Calculated properties

crystal	symmetry	system	theory	remark	result
CuAlSe2	Amm2	In substituting for Al, 1 in 9	PBE+rVV10L	-	DOS within ~0.4 eV of E_F 0.205 states/eV per atom
4H diamond (C)	P63/mmc	(0001) surface, 4.1 Å film, hydrogen-capped	r²SCAN	-	centre-to-centre vertical distance between the film's highest and lowest atoms other than hydrogen 2.531 angstrom; d_min (non-H atoms only) 1.530 angstrom
Al2Cu	-	(110) film, about 8 Å thick, with Ru for the outermost Al	GGA-PBE	-	workfunction 4.82 eV
Al2In2PAs2Sb	Pmm2	-	PBEsol+D3(BJ)	-	mixing enthalpy with respect to Pmm2 In4PAs2Sb and Pmm2 Al4PAs2Sb 11.08 meV/atom
InAlSb2	I-42d	(110) surface, 9.0 Å film	PW91	doubtful: it includes the strain energy of another functional's geometry	surface energy per unit area 0.44 J m-2
defect stannite HgIn2Te4	-	-	PET-OMAD-S (machine-learned potential)	-	enthalpy of formation -0.26 eV/atom
CdCl2-type NiCl2	-	sheet, 3 layers	PBE+D3(BJ)	-	average nearest-neighbor distance 2.386 angstrom; thickness d from the bottommost to the topmost atom 14.11 angstrom; average spacing between adjacent layers 5.740 angstrom
Fe6PtPd	P4/mmm, #123	Pb-for-Pt substitution (Pb_Pt), 1 in 4	GGA-PBE	-	unit cell dimension a 5.293 angstrom; unit-cell parameter c 3.755 angstrom; ⟨d_NN⟩ (dopant site, 12-fold coordination) 2.725 angstrom; relative change in mean atomic volume 1.239 %
WTi5C6	C2/m, #12	-	DFT-LDA	-	unit cell dimension a 13.12 angstrom; length of lattice vector b 3.019 angstrom; unit-cell parameter c 6.042 angstrom; density 7.061 g/cc; average nearest-neighbor distance 2.123 angstrom; β angle of the conventional unit cell 103.3 degrees
MnP-type PtSi	-	(001) face, 12.0 Å film	DFT-LDA	doubtful: it includes the strain energy of another functional's geometry	surface energy per unit area 1.82 J m-2
ordered NbMo0.5W1.5	P3m1, #156	-	PET-MAD-S 1.6 (machine-learned potential)	-	enthalpy of formation -0.04 eV/atom
ZnSiN2	R3m	neutral Zn-on-N antisite (next to 3 Si and 1 Zn), 28-atom cell	GGA-PBEsol	-	mean outward relaxation of the nearest neighbours around the defect 0.271 angstrom; maximum host-atom displacement 0.413 angstrom
Cu2ScAlO4	P2/m, #10	neutral Al vacancy defect (Vac_Al), 32-atom cell, from the pure elements	PET-OMat-S (machine-learned potential)	-	formation energy 7.94 eV
hcp In	-	substitutional vanadium, 1 in 36	GGA-PBE	-	unit cell dimension a 3.360 angstrom; unit-cell parameter c 5.542 angstrom; ⟨d_NN⟩ (dopant site, 12-fold coordination) 3.261 angstrom; relative change in mean atomic volume -1.937 %
Cd3HgZn2Te6	P1, #1	-	Stillinger-Weber (force field)	-	B_0 46 GPa
K2PdCl6	Fm-3m	(111) surface, 11.5 Å film	GGA-PBE	-	electron affinity 5.54 eV